With DFT (r2SCAN), we obtain for a neutral Mo-on-Ga antisite (MoGa) in intermetallic MoCoGa in I4mm, No. 107 (27-atom supercell) (remark: doubtful) a total magnetic moment per cell of 9.049 μ_B. With DFT-PBEsol, we obtain for Ti substituting for Cu in chalcopyrite CuBSe2 in I-42d (1 in 8) a total magnetic moment per cell of 2.925 μ_B and a maximum local spin moment of 1.560 μ_B. Calculations on Ru incorporated on the Ir sublattice (RuIr) in rubidium iridium telluride RbIrTe2 in R-3m, No. 166 (1 of 7 replaced) with SCAN (remark: doubtful: the moment doesn't fit the electron count, so bands are partly filled on this k-mesh) yield a total magnetic moment per cell of 0.778 μ_B and a maximum local spin moment of 0.494 μ_B. Calculations on a neutral F vacancy in a sheet of ZrP2O6F2 (33-atom cell) with DFT (r2SCAN) yield a total magnetic moment per cell of 1 μ_B and a maximum local spin moment of 0.148 μ_B. With DFT-PBEsol, we obtain for Cd substituting for In (site 4 of 4) in ScIn4AlN6 in P3m1 (1 in 16) (remark: doubtful) a total magnetic moment per cell of 0.250 μ_B and a maximum local spin moment of 0.061 μ_B. Calculations on a neutral Cs vacancy in Cs2NaBiCl6 in Fm-3m (30-atom cell) with DFT (LDA) yield a total magnetic moment per cell of 0.974 μ_B and a maximum local spin moment of 0.068 μ_B. Calculations on Zn incorporated on the Al sublattice (ZnAl) in sodium aluminum fluoride NaAlF4 in P2_1/m, No. 11 (1 of 4 replaced) with PBEsol+U yield a total magnetic moment per cell of 1 μ_B and a maximum local spin moment of 0.192 μ_B. With DFT (LDA), we obtain for vanadium incorporated on the Sn sublattice in 1T-SnSe2 in P-3m1, No. 164 (doped with 25% vanadium) a total magnetic moment per cell of 0.983 μ_B and a maximum local spin moment of 0.944 μ_B. Calculations on a neutral vacancy on the Fe sublattice (VFe) in iron titanium oxide FeTi2O5 in Cmcm, No. 63 (48-atom supercell) with DFT-PBEsol yield a total magnetic moment per cell of 22 μ_B and a maximum local spin moment of 3.572 μ_B. With DFT (r2SCAN), we obtain for P substituting for Si (site 1 of 4) in Ge3Si in P3m1 (1 in 12) (remark: doubtful) a total magnetic moment per cell of 0.250 μ_B and a maximum local spin moment of 0.023 μ_B. With DFT (r2SCAN), we obtain for neutral interstitial Ga (Ga_i) in SrGa2B2O7 in Cmcm, No. 63 (48-atom supercell) a total magnetic moment per cell of 1 μ_B and a maximum local spin moment of 0.137 μ_B. With r2SCAN+D3(BJ), we obtain for a neutral vacancy on the Mg sublattice (VMg) (site 1 of 2) in MgZnSiO4 in C2/m, No. 12 (28-atom supercell) a total magnetic moment per cell of 1.999 μ_B and a maximum local spin moment of 0.206 μ_B. With DFT (r2SCAN), we obtain for Ca incorporated on the La sublattice (CaLa) (4-fold site) in lanthanum niobium oxide La3NbO7 in Cmcm, No. 63 (doped with 16.7% calcium) a total magnetic moment per cell of 1 μ_B and a maximum local spin moment of 0.140 μ_B. With hybrid DFT (HSE06), we obtain for La incorporated on the Ba sublattice (LaBa) in rubidium barium oxide Rb2BaO2 in C2/m, No. 12 (1 of 7 replaced) (remark: doubtful) a total magnetic moment per cell of 0.000 μ_B and a maximum local spin moment of 0.000 μ_B. With DFT (LDA), we obtain for Co incorporated on the Zn sublattice (CoZn) in zinc-blende ZnTe (1 of 27 replaced) a total magnetic moment per cell of 3.002 μ_B and a maximum local spin moment of 2.032 μ_B. Calculations on Ag incorporated on the In sublattice (AgIn) in wolframite InNbO4 (doped with 25% silver) with DD-RSH-CAM (remark: doubtful: the cells may be in different spin or electronic states, so their differences needn't come from the stated change) yield a total magnetic moment per cell of 2 μ_B.